Simulation summary

With r2SCAN with HSE06 band edges, we obtain for a F substitutional on O in In3PO4 [P63, #173] (6c site at fractional coordinates (0.13, 0.55, 0.62), growth optimized for forming this defect) a formation energy ΔEf with the Fermi level at the center of the bandgap of 1.27 eV. Calculations on a Cd-on-As antisite in chalcopyrite cadmium silicon arsenide [I-42d, #122] with r2SCAN with HSE06 band edges yield a (0/+1) level relative to the valence band maximum of 0.91 eV, a (0/+1) level's depth below the conduction band minimum of 0.52 eV, a (-1/0) level relative to the valence band maximum of 1.08 eV and a (-1/0) level's depth below the conduction band minimum of 0.35 eV. Calculations on the (110) surface of Pb3O4 (lead(II,IV) oxide) [Pbam, #55] (O termination above 2 Pb) with r²SCAN yield a surface energy σ of 0.22 J m⁻². Calculations on a randomly mixed alloy of Ti2.5Sc2.5Ge4 [Pnma, #62] with r²SCAN yield a volume per atom of 17.8 Å^3/atom. With r2SCAN+U, we obtain for the (31-2) surface of nickel manganese oxide NiMn4O8 [C2/m, #12] (O termination above O and Mn) an energy of the lowest unoccupied surface state below the CBM of 0.41 eV and an isotropic part of the surface stress tensor (positive for tension) of 2.4 N/m. With HSE06, we obtain for the (-113) surface of C26H22Bi2Br6S4 [P-1, #2] (Br (out of H4Br) termination above H, H2S, 4 H (out of H4Br) and 2 C, from the bulk band edges) an E_vac − E_CBM of 3.40 eV. With r²SCAN, we obtain for the (111) surface of vanadium telluride V3Te [Pm-3n, #223] (half a layer of V termination above Te) an electron work function of 3.80 eV. With HSE06, we obtain for Au on La's site in hexagonal La2O3 [P-3m1] a FWHM at room temperature of the luminescence from electron capture by a centre of charge +3 of 0.84 eV. With r²SCAN, we obtain for the (001) surface of magnesium cadmium zinc oxide MgCdZn2O4 [I-42m, #121] (half a layer of Zn termination above 2 O, from the bulk band edges) an E_vac − E_CBM of 4.44 eV. With r2SCAN with HSE06 band edges, we obtain for CaSc2O4 [Fd-3m] a p-type doping limit above the VBM of 1.96 eV and an EC − EF at the n-type dopability limit of 0.07 eV. With r2SCAN+U, we obtain for the (10-1) surface of Mg3VO4 [P2/c] (ending in Mg3VO4 over Mg3VO4) an O surface-atom displacement along the outward normal, referenced to the slab center of 0.01 angstrom, a Mg surface-atom displacement along the outward normal, referenced to the slab center of -0.04 angstrom and a V surface-atom displacement along the outward normal, referenced to the slab center of -0.02 angstrom. With r2SCAN+U, we obtain for the (11-20) surface of InGaVF6 [P312] (ending in F over F, F and InGaV, from the bulk band edges) an E_vac − E_CBM of 2.50 eV. Calculations on Ba3GeO5 [P4/ncc, #130] with r²SCAN yield a distance to the convex hull of 0.0 meV per atom, an energy of cohesion of 5.43 eV/atom and a density of 5.96 g/cm3. Experiment gives Ba3GeO5 (tetragonal) a density of 5.79 g/cm³. With r²SCAN, we obtain for a dilute Ni solute in MnPt [P4/mmm] (remark: it replaces Pt; with a chemical potential of -1.32 eV for the replaced atom) a heat of solution with respect to the pure elemental solute of -0.28 eV. Calculations on a H interstitial in magnesium cadmium oxide MgCdO2 [R-3m, #166] with DD-RSH-CAM yield a (0/+1) level relative to the valence band maximum of 4.02 eV and a (0/+1) level's depth below the conduction band minimum of 0.02 eV. Calculations on the (100) surface of Mn(SO4)2 (manganese(IV) sulfate) [C2/m, #12] (O termination above S, O and 2 O, from the bulk band edges) with HSE06 yield a VBM depth below vacuum of 10.59 eV. With r²SCAN, we obtain for the (010) surface of magnesium zinc oxide Mg3ZnO4 [Cm, #8] (Mg3ZnO4 termination above Mg3ZnO4, from the bulk band edges) a VBM depth below vacuum of 5.86 eV. With r²SCAN, we obtain for the (100) surface of TiCr2 [Fd-3m] (ending in half a plane of Cr over Ti) an electron work function of 4.00 eV. With r2SCAN+U, we obtain for the (121) surface of LaCrO3 (lanthanum chromite) [Pnma, #62] (4 O termination above O) a surface energy σ of 1.50 J m⁻². Calculations on a F substitutional on O in epsilon-molybdenum(VI) oxide (2e (0.6, 0.25, 0.18)) with r2SCAN+rVV10 with HSE06 band edges (remark: further charges may be stable) yield a number of unpaired electrons (q = +1) of 0.00 and a number of unpaired electrons (q = 0) of 1. Calculations on a H interstitial in spinel ZnSc2S4 with r2SCAN with HSE06 band edges yield a (0/+1) level relative to the valence band maximum of 1.55 eV and a (0/+1) level's depth below the conduction band minimum of 0.02 eV. With r2SCAN+rVV10 with HSE06 band edges, we obtain for a vacant Hf site in thallium hafnium selenide Tl2HfSe3 [P21/m, #11] (in the growth regime where the defect forms most readily) (remark: further charges may be stable) a formation energy at the VBM for charge state 0 of 1.11 eV and a formation energy at the VBM for charge state -4 of 1.58 eV. Calculations on a Tb substitutional on Ba in barium zinc gallium fluoride BaZnGaF7 [P21/c, #14] (in the growth regime where the defect forms most readily) with r2SCAN with HSE06 band edges yield a formation energy ΔEf with the Fermi level at the center of the bandgap of 0.02 eV. With HSE06, we obtain for a P substitutional on Se in In4Se3 (tetraindium triselenide) [Pnnm, #58] (at (x, y, z) = (0.35, 0.1, 0), Wyckoff 4g) a (-1/0) level relative to the valence band maximum of 0.00 eV and a (-1/0) level's depth below the conduction band minimum of 0.60 eV. With r2SCAN with HSE06 band edges, we obtain for N on S's site in Mg2Zn3SeS4 [I-4m2] (site 4f at 0 0.5 0.64) a number of unpaired electrons (q = +2) of 1, a number of unpaired electrons (q = +1) of 0.00, a number of unpaired electrons (q = 0) of 1 and a number of unpaired electrons (q = -1) of 0.00. With r²SCAN, we obtain for F on O's site next to Mg on Hf's site in monoclinic HfO2 [P21/c] a lowest total energy found for defects 4.87 Å apart minus that of the nearest pair in the -1 charge state of 0.62 eV and a lowest total energy found for defects 4.98 Å apart minus that of the nearest pair in the -1 charge state of 0.64 eV. With HSE06, we obtain for the (011) surface of SrAl2SiO3N2 [P212121, #19] (O termination above SrO, from the bulk band edges) a VBM depth below vacuum of 6.28 eV. With r²SCAN, we obtain for Rh at infinite dilution in alpha-molybdenum disilicide [I4/mmm, #139] (remark: it replaces Mo) a solution energy at the solubility limit of 1.55 eV and a volume change ΔV of -0.7 Å³ per solute atom. With r2SCAN with HSE06 band edges, we obtain for a Cr substitutional on Cu in yttrium copper sulfide YCuS2 [Pnma, #62] a FWHM at room temperature of the luminescence from electron capture by a centre of charge +1 of 0.32 eV. With r²SCAN, we obtain for the Bi–Te antisite pair in BiTeO4 [C2, #5] (charge: 0) a site-exchange energy for two neighboring atoms of -0.19 eV. With HSE06, we obtain for a vacant Te site in cadmium zinc telluride CdZnTe2 [Cm, #8] (Wyckoff position 2a (0.44, 0, 0.79)) a (0/+2) level relative to the valence band maximum of 0.71 eV, a (0/+2) level's depth below the conduction band minimum of 1.12 eV, a (-2/0) level relative to the valence band maximum of 1.69 eV and a (-2/0) level's depth below the conduction band minimum of 0.14 eV. Calculations on the (111) surface of intermetallic Sc2CuAu [Fm-3m, #225] (half a layer of Cu termination above Sc) with r²SCAN yield an isotropic part of the surface stress tensor (positive for tension) of 1.9 N/m.